Calculated properties

tetragonal In3P2As(100) surface [I-4m2], 4.2-Å-thick slab | DFT-PBEsol | VBM depth below vacuum: 5.20 eV
monoclinic BiS2(001) surface [C2/m], 13.2-Å-thick slab | WC | VBM depth below vacuum: 4.91 eV